Simulation summary

[DFT-r2SCAN] Fe2CoAl2B2 (Cmmm, orthorhombic): C11 = 372 GPa, C12 = 117 GPa, C13 = 126 GPa, C22 = 330 GPa, C23 = 117 GPa, C33 = 348 GPa